Q: What does transition-state theory on optB88-vdW//r2SCAN+rVV10 give for bis(ethylcyclopentadienyl)ruthenium adsorbed on a full inhibitor layer of imidazole (bound by imidazole → C3H3N2* + ½ H2; 3.9 per nm²) on bare TiN(100) surface (in-plane cell area 1.78 nm²) (remark: not checked against measurements; with estimated vibrations)?
A: The k_B T² d ln k_des/dT for molecular desorption at 250 °C is 1.02 eV, the lg(k_des/s⁻¹), molecular desorption, T = 150 °C is 6.1, the lg(k_des/s⁻¹), molecular desorption, T = 250 °C is 8.4 and the lg(k_des/s⁻¹), molecular desorption, T = 350 °C is 10.0.

Task: estimate the transition-state theory on r2SCAN+rVV10 result for methoxo(methyl)bis(methylcyclopentadienyl)hafnium adsorbed on Ru(0001) (clean surface) (in-plane cell area 1.01 nm²) (remark: crowded by its periodic images; the adsorbed molecule has a nearly broken bond).
Answer: k_B T² d ln k_des/dT for molecular desorption at 250 °C 2.54 eV, log10 of the pre-exponential for desorption of the adsorbed molecule without reaction, in s⁻¹, at 250 °C 21.5, lg(k_des/s⁻¹), molecular desorption, T = 150 °C -8.8, lg(k_des/s⁻¹), molecular desorption, T = 250 °C -3.0, lg(k_des/s⁻¹), molecular desorption, T = 350 °C 1.0 and lg(k_des/s⁻¹), molecular desorption, T = 450 °C 3.8